Calculations on a selenium atom occupying an oxygen lattice site (SeO) in c-indium(III) oxide (charge +2) with r²SCAN (remark: such values missed their lab check, which had only other elements) yield an initial-state In 3d core-level shift ΔE$_B$ with respect to the perfect crystal for the atom at 2.4 Å from the defect centre of 1.27 eV, an indium 3d initial-state core-level shift (CLS) in binding energy with respect to the pristine crystal, for the one atom with the lower value among 2 inequivalent types 2.7 Å from the center of the defect of 0.90 eV, an In 3d BE(defective) − BE(pristine), initial state only, single atom, higher-valued of 2 kinds of site at 2.7 Å from the defect centre of 0.98 eV, an initial-state In 3d core-level shift ΔE$_B$ with respect to the perfect crystal for the atom at 3.2 Å from the defect centre of 1.10 eV, an initial-state In 3d core-level shift ΔE$_B$ with respect to the perfect crystal for the atom at 3.3 Å from the defect centre of 0.78 eV and an initial-state In 3d core-level shift ΔE$_B$ with respect to the perfect crystal for the atom at 3.4 Å from the defect centre of 0.70 eV.